{"formula": "Zn₇S₅Se₂", "sg": "Imm2, No. 44", "case": "neutral S monovacancy (site 1 of 3), 28-atom cell, from the pure elements", "xc": "DFT-PBEsol", "formation enthalpy [eV]": 3.66}